First-principles data

Within r2SCAN+rVV10, the band of the Si-H stretch of SiH bonded to three Si (2 modes per cell) at the reacting site after the step SiH2Cl2(g) → SiH2Cl* + Cl* (at two bonded surface atoms (bare Si and bare Si)) on H-terminated Si(110) (apart from the reaction site) (lateral cell size 1.3 nm²) (remark: the product may have lower forms) is found to have a harmonic wavenumber of the band's lowest mode of 2170 cm-1 and a harmonic wavenumber of the band's highest mode of 2185 cm-1. a VN(001)/P4mm-PbTiO3(001)/VN(001) capacitor under short-circuit boundary conditions (17 cation planes thick, ending in PbO, rock-salt VN strained to fit the film, abrupt single-domain model) was studied in RPBE on r2SCAN+rVV10 geometries (remark: the same calculation in HSE06 missed its lab check; the electrode is strained by up to 5.3%; carriers spilled into the film in r2SCAN+rVV10, so barriers and fields reflect a pinned band edge, not the interface), where its electron barrier (interface that the polarization points away from) equals -0.10 eV, its electron barrier (interface that the polarization points toward) equals -0.04 eV, its hole barrier (interface that the polarization points away from) equals 1.90 eV and its hole barrier (interface that the polarization points toward) equals 1.83 eV. Within rev-vdW-DF2//r2SCAN+rVV10, MoO2Cl2 adsorbed on a full inhibitor layer of (dimethylamino)trimethylsilane (bound by SiMe3(NMe2) + H* → SiC3H9* + C2H7N; 2.0 per nm²), less one molecule per cell, on β-Si3N4(0001) with 6.0 OH and 6.0 NH per nm² (1.50 nm² cell) (remark: not checked against measurements; the slab has a lower form) is found to have a molecular adsorption energy (negative if bound) of -0.53 eV. a shorted capacitor of polar (Pca21) Hf0.5Zr0.5O2 (111) between Ru(0001) electrodes (6 cation planes thick, ordered alloy, hcp Ru strained to fit the film, abrupt single-domain model, polarization counted from cubic fluorite, with Si in place of all the outermost cations at its top interface, polarized away from the top interface) was studied in RPBE on r2SCAN+rVV10 geometries (remark: the same calculation in HSE06 missed its lab check; the film became distorted at an interface), where its electron barrier (interface that the polarization points away from) equals 1.49 eV, its electron barrier (interface that the polarization points toward) equals 1.76 eV, its hole barrier (interface that the polarization points away from) equals 2.55 eV and its hole barrier (interface that the polarization points toward) equals 2.29 eV. IrH(PF3)* → Ir(PF3)* + H* on Al/Ir-terminated IrAl(110) was studied in r2SCAN+rVV10//rev-vdW-DF2 (remark: the same calculation in rev-vdW-DF2 missed its lab check), where its activation barrier from the adsorbed reactant equals 0.43 eV. polar orthorhombic (Pca21) HfO2 with Mg on 3.12% of the cation sites and compensating vacancies on 1.56% of the O sites ((001) film at +2% biaxial strain, one quasi-random Hf31MgO63 cell, single domain, axis 1 the long one and 3 along the polarization as counted from fluorite) was studied in r²SCAN (remark: not checked against measurements), where its piezoelectric constant d33,f of a clamped film (along its normal) equals -5.51 pm/V. Within LC-ωPBE-D3(BJ)/SMD//B3LYP-D4 with no outer waters, the aqueous ligand substitution [Si(OH)4] + C4H6O6 → [Si(C4H5O6)(OH)3] + H2O (ligand, in any protonation state: L-tartrate) (remark: not checked against measurements, and ωB97M-V/SMD's mean absolute error on binding constants is 8.1 log units) is found to have a log10 of the equilibrium constant at 25 °C of -1.7. The reaction 1/2 S2(g) → S(surface) on initially clean Ru(0001) after adsorption of 5.3 S atoms per nm² (lateral cell area of 0.76 nm²) was studied in RPBE//r2SCAN+rVV10 (remark: r2SCAN+rVV10 missed its lab check), where its mean reaction energy (from zero up to this coverage) equals -2.75 eV and its mean reaction energy (from 4.0 per nm² up to this coverage) equals -2.33 eV. The initial uptake of MoCl5 after the inhibitor bis(dimethylamino)dimethylsilane (100 Pa; a layer with a one-molecule gap in each cell wherever it stays) on bare Pt(111) as against amorphous SiO2 with 4.1 × 10¹⁴ OH/cm² (precursor partial pressure 10 Pa) was studied in transition-state theory on r2SCAN+rVV10 (no better than guessing on published processes) (remark: this method missed its lab check on sticking probabilities; first steps on ideal surfaces, not a film's selectivity; one patch of a glass that a learned potential made; the slab has a lower form; this approach missed its lab check on selectivity; uptake on Pt(111) may be too high), where its log10 of the uptake rate on Pt(111) over that on SiO2 (250 °C) equals 4.9. Within r2SCAN-D4//ωB97X-D3(BJ), the product complex of the gas-phase protolysis Pt(MeCp)(CH3)3 + N2H4 → Pt(NH2NH)(CH3)3 + MeCpH (singlet; MeCpH: 1-methylcyclopentadiene) (remark: not checked against measurements) is found to have an enthalpy at 298 K relative to the separated reactants of 42.3 kJ/mol. an unsupported (-111) nanosheet comprising 6 cationic layers of m-HfO2 (P21/c) (lutetium doping in the second cation plane, 2 Lu in place of Hf plus 1 O vacancy per 44 Å², bare surfaces) was studied in one-shot HSE06 on r2SCAN+rVV10 orbitals and geometries (remark: the same calculation in r2SCAN+rVV10 missed its lab check), where its segregation energy from the film's middle (negative if favorable) equals -0.149 eV per Lu. the F_O defect in a-In-Zn-O (In/Zn = 2/1) (O site, originally CN = 4 with r(O–In) = 2.10, 2.18, 2.26, 2.26 Å) was studied in HSE06 (relaxed in HSE06) (remark: a learned potential made the glass; not checked against measurements; one site in one model), where its reaction energy of filling the O vacancy (negative if favourable) (from ½F2, charge 0 when empty and +1 when filled, Fermi level at the conduction band minimum) equals -4.79 eV and its reaction energy of filling the O vacancy (negative if favourable) (from ½F2, charge +2 when empty and +1 when filled, Fermi level at the conduction band minimum) equals -4.10 eV.